Compound	Theory	Longest distance from P to its first shell of neighbours [Å]
2-MnP4	HSE	2.326